Calculated properties

Task: estimate the MS1 result for Rh replacing Os in OsLi4H6 (R-3c) (1/4 substitution) (remark: doubtful).
Answer: total magnetization of the cell 0.408 μ_B and largest single-site spin moment (m_max) 0.150 μ_B

Task: estimate the DFT (PBEsol) result for Mg replacing W in scheelite-type WBaO4 (I41/a) (12.5% Mg doping).
Answer: total magnetization of the cell 4 μ_B and largest single-site spin moment (m_max) 0.780 μ_B

Q: What does HSE06 hybrid DFT give for a neutral missing Hf atom (next to 3 C and 3 N) in Cr2Hf4CN5 (P-3m1) (supercell size: 48 atoms)?
A: The total magnetization of the cell is 22.02 μ_B and the largest single-site spin moment (m_max) is 2.894 μ_B.

Task: estimate the DFT (PBEsol) result for Ru replacing Sc in wolframite-type NbScO4 (P2/c) (1/4 substitution).
Answer: total magnetization of the cell 1 μ_B and largest single-site spin moment (m_max) 0.638 μ_B

Q: What does DFT-LDA give for Ba substituting for K in KNaPH (P3m1) (1 in 18) (remark: doubtful)?
A: The total magnetization of the cell is 0.002 μ_B and the largest single-site spin moment (m_max) is 0.000 μ_B.

Q: What does PBEsol+SOC give for Ag replacing Ge in chalcopyrite MgGeP2 (12.5% Ag doping) (remark: doubtful: the moment doesn't fit the electron count, so bands are partly filled on this k-mesh)?
A: The total magnetization of the cell is 0.885 μ_B, the largest single-site spin moment (m_max) is 0.081 μ_B and the largest magnitude of the atomic orbital moment μ_L is 0.007 μ_B.

Task: estimate the DFT (PBEsol) result for a neutral missing F atom (2-fold site) in SrCsF3 (P4/mbm) (supercell size: 30 atoms).
Answer: total magnetization of the cell 1 μ_B and largest single-site spin moment (m_max) 0.026 μ_B

Q: What does r2SCAN meta-GGA give for C substituting for N (site 3 of 7) in In3GaAl3N7 (R3m) (1 in 21) (remark: doubtful: the moment doesn't fit the electron count, so bands are partly filled on this k-mesh)?
A: The total magnetization of the cell is 0.641 μ_B and the largest single-site spin moment (m_max) is 0.145 μ_B.

Q: What does r2SCAN+D3(BJ) give for N substituting for O in Pd2OCl2 (I41/amd) (25% N) (remark: doubtful: the moment doesn't fit the electron count, so bands are partly filled on this k-mesh)?
A: The total magnetization of the cell is 0.559 μ_B and the largest single-site spin moment (m_max) is 0.066 μ_B.

Task: estimate the r2SCAN meta-GGA result for Zn replacing Pd in Ni6PdPt2 (P42/mnm) (1/4 substitution) (remark: doubtful).
Answer: total magnetization of the cell 22.29 μ_B

Task: estimate the r2SCAN+rVV10 result for Bi substituting for Te (next to 2 Ba, 1 Ca and 3 Sr) in BaSr2CaTe4 (P2/m) (1 in 16).
Answer: total magnetization of the cell 1 μ_B and largest single-site spin moment (m_max) 0.499 μ_B

Q: What does MGGAC give for Zn substituting for B (4-fold site) in KB3H8 (P21/m) (16.7% Zn)?
A: The total magnetization of the cell is 0.999 μ_B and the largest single-site spin moment (m_max) is 0.211 μ_B.

Q: What does DFT-LDA give for Fe replacing Ga (site 1 of 6) in Ga6TeSe5 (P3m1) (1/18 substitution) (remark: doubtful: the moment doesn't fit the electron count, so bands are partly filled on this k-mesh)?
A: The total magnetization of the cell is 3.78 μ_B and the largest single-site spin moment (m_max) is 2.973 μ_B.

Q: What does mBEEF give for Bi replacing As in FeLiAs2O7 (C2) (1/6 substitution)?
A: The total magnetization of the cell is 13 μ_B and the largest single-site spin moment (m_max) is 4.124 μ_B.

Q: What does r2SCAN+rVV10 give for N replacing S in TlSrSCl (R3m) (1/7 substitution)?
A: The total magnetization of the cell is 1 μ_B.

Q: What does DFT (PBEsol) give for Sr replacing Nb in NbLi3O4 (I-43m) (1/4 substitution)?
A: The total magnetization of the cell is 3 μ_B and the largest single-site spin moment (m_max) is 0.549 μ_B.